When [ZrCl3(OH)(H2O)2] dissolved in water (singlet with a distorted octahedral ligand arrangement) is calculated with B3LYP-D4/C-PCM with no outer waters, the shortest bond length from Zr to Cl is 2.440 Å, the longest bond length from Zr to Cl is 2.475 Å, the bond length from Zr to hydroxide is 1.907 Å, the shortest bond length from Zr to water is 2.304 Å and the longest bond length from Zr to water is 2.312 Å. When [ZrCl3(H2O)4]⁺ dissolved in water (pentagonal-bipyramidal environment, total spin 0) is calculated with B3LYP-D4/C-PCM with no outer waters, the shortest bond length from Zr to Cl is 2.445 Å, the longest bond length from Zr to Cl is 2.476 Å, the shortest bond length from Zr to water is 2.232 Å and the longest bond length from Zr to water is 2.299 Å.